Calculated properties

- orthorhombic NiPdS2 [Pmmm]: DFT-PBE ρ_calc 5.41 g cm⁻³, decomposition energy (negative if stable) 9 meV atom⁻¹, cohesive energy 4.02 eV per atom, electronic density of states at the Fermi level N(E_F) 0.20 per eV per atom
- Dy4Ir7Sn6 [R-3m]: DFT-r2SCAN elastic shear modulus 59 GPa, modulus of elasticity 154 GPa
- cubic Cs3BiO3 [P213]: HSEsol calculated electronic band gap 4.23 eV
- tetragonal Mn2ZnGa [P4/mmm]: DFT-r2SCAN ρ_calc 7.24 g cm⁻³, electronic density of states at the Fermi level N(E_F) 0.46 per eV per atom
- monoclinic CsLiF2 [C2/c]: DFT-HSE06 calculated direct band gap 8.43 eV, ρ_calc 4.06 g cm⁻³, decomposition energy (negative if stable) -12 meV atom⁻¹
- cubic MgPd2Sn [Fm-3m]: DFT-PBE elastic shear modulus 35 GPa, modulus of elasticity 96 GPa
- cubic GaVO4 [Fd-3m]: DFT-r2SCAN mean atomic volume 11.5 Å³/atom
- orthorhombic TiAlGe [Cmcm]: DFT-r2SCAN mean atomic volume 15.7 Å³/atom